Calculated properties

Task: estimate the r²SCAN+U+rVV10 shifted to the HSE06 gap result for Tl2CoBr4 [P2_1/m, No. 11].
Answer: E_onset (direct absorption, α = 1/μm) 3.78 eV, computed E_onset − Eg 0.19 eV, E_onset (direct absorption, α = 10/μm) 4.62 eV, linear absorption coefficient (direct transitions, 589 nm) 0.00 per μm and limiting efficiency of a 0.5-micrometre-thick solar cell based on the direct absorption spectrum 0.3 %

Q: What does r²SCAN shifted to the HSE06 gap give for Li2HgZnF6 [R3, No. 146]?
A: The E_onset (direct absorption, α = 1/μm) is 5.18 eV, the computed E_onset − Eg is 0.57 eV, the E_onset (direct absorption, α = 10/μm) is 5.85 eV, the linear absorption coefficient (direct transitions, 589 nm) is 0.00 per μm and the limiting efficiency of a 0.5-micrometre-thick solar cell based on the direct absorption spectrum is 0.0 %.

Q: What does r²SCAN+rVV10 shifted to the HSE06 gap give for C21H13CdNO4 [P-1, No. 2]?
A: The E_onset (direct absorption, α = 1/μm) is 3.59 eV, the computed E_onset − Eg is 0.04 eV, the E_onset (direct absorption, α = 10/μm) is 3.67 eV, the linear absorption coefficient (direct transitions, 589 nm) is 0.00 per μm and the limiting efficiency of a 0.5-micrometre-thick solar cell based on the direct absorption spectrum is 0.9 %.

Task: estimate the r²SCAN+rVV10 shifted to the HSE06 gap result for RbK2AsCl6 [R3, No. 146].
Answer: E_onset (direct absorption, α = 1/μm) 4.59 eV, computed E_onset − Eg 0.03 eV, E_onset (direct absorption, α = 10/μm) 4.64 eV, linear absorption coefficient (direct transitions, 589 nm) 0.00 per μm and limiting efficiency of a 0.5-micrometre-thick solar cell based on the direct absorption spectrum 0.0 %